First-principles data

Calculations on Ca3InGa (Cmcm) with r2SCAN meta-GGA yield a ħω_p (intraband, unscreened) of 4.50 eV, an unscreened plasma energy (minimum over polarisation directions) of 3.87 eV, an energy of the lowest-lying plasmon of 10.69 eV, a negative of the ratio of the real to the imaginary part of the permittivity at 633 nm of 1.1, a solar energy absorption of an opaque layer of 32 % and a luminous transmittance of a 10 nm thick film of 45 %.